Computed values

- K2TiBr4I2 in C2/m, #12, at 6 GPa: r2SCAN meta-GGA (remark: doubtful) electron effective mass m* 1.20 m₀
- Na3CrH6 in C2/m, #12: DFT (PBEsol) bulk modulus K 34 GPa
- La2InTe in R-3m, R-3m order: MACE-MPA-0 (machine-learned potential) average volume per atom 35 A^3/atom
- FeMn3Ni3 in R3m, #160, uniaxial strain ε = +1.6% along [0001]: MEAM (force field) total energy per atom referenced to zero strain 1.797 meV per atom, applied uniaxial stress (σ > 0 for tension) 3.072 GPa